First-principles data

hexagonal MgCoIr₃O₈ (space group P6₃mc)
functional: PBE+U
E_f: -1.4 eV/atom

monoclinic SnCSi₂O₈ (space group C2), +1.5% biaxial strain in the (010) plane
functional: PBE+D3(BJ)
m_e*: 0.70 m0

ZrTa4C5 (space group R-3m), -3% biaxial strain in the (0001) plane
functional: SevenNet-l3i5 (machine-learned potential)
energy relative to the unstrained structure: 32.78 meV per atom
⟨σ_∥⟩ (tension positive): -15.61 GPa

cubic Li₂CuGe (space group F4̄3m), on the lattice of Li2AuGe
functional: PBE
average nearest-neighbor distance: 2.708 Å
average Cu-site bond length (8 nearest neighbors): 2.708 Å

orthorhombic Hf₂ZrNb₂N₅ (space group Immm)
functional: PBEsol
V/N: 11 Å³ per atom

trigonal HgCd₃S₂Se₂ (space group P3m1), +2% biaxial strain in the (0001) plane
functional: Stillinger-Weber (force field)
energy relative to the unstrained structure: 7.629 meV per atom
⟨σ_∥⟩ (tension positive): 2.271 GPa

hexagonal VSiC₂ (space group P6₃mc), -0.75% uniaxial strain along [1-100]
functional: r2SCAN
V/N: 11 Å³ per atom

MgZnSSe (space group P3m1), on the lattice of CdZnSSe
functional: LDA
calculated bandgap energy: 1.4 eV

Zr4S7Se (space group Pm)
functional: PBE
calculated lowest direct bandgap: 0.691 eV

trigonal LaLuO₃ (space group P3m1), -2.4% biaxial strain in the (0001) plane, other dimensions held
functional: PBE
frequency of the lowest Γ-point optical mode (negative values denote imaginary frequencies): 100.2 cm-1

trigonal ordered SnS₁.₂₅Se₀.₇₅ (space group P3m1)
functional: PET-OMat-S+D3(BJ) (machine-learned potential)
shear modulus (VRH average): 19.28 GPa
modulus of elasticity (Hill average): 48.46 GPa
elastic constant C11: 111.1 GPa
elastic constant C12: 31.21 GPa
elastic constant C13: 14.09 GPa
elastic constant C33: 28.30 GPa

Zn2SbBr (space group P3m1)
functional: PBE
D(E) averaged from about 0.2 eV below to about 0.2 eV above E_F: 0.152 states/eV per atom